Simulation summary

non-crystalline InGaZnO4, Ga atom (with a share of the trapped electrons; neighbours O at 1.85, 1.88 and 1.94 Å; nearest metal In at 2.69 Å; 3.0 Å from the defect) at interstitial H (charge -1; as a hydroxyl; nearest metals Ga at 2.4 Å, Zn at 2.7 Å, In at 2.7 Å, Ga at 2.9 Å and Ga at 3.0 Å)
functional: HSE06 on r2SCAN geometries
remark: such values missed their lab check; a learned potential made the glass; metals trap two of the electrons, and in HSE06 such forms are almost never as stable as charge +1; includes a lasting rearrangement of the glass
⁷¹Ga C_Q: 19.9 MHz
asymmetry ηQ of the quadrupole coupling tensor: 0.44